First-principles data

We ran ωB97M-V/SMD//B3LYP-D4 with 12 explicit outer waters plus a DLPNO-CCSD(T) correction found without them on the ionic dissociation of CH3N5 in liquid H2O yielding CH2N5⁻ + H⁺ (ligand, in any protonation state: 5-aminotetrazolate) (remark: the method's mean absolute error on like measurements is 1.0 log units) and found that its pKa (25 °C) is 5.8.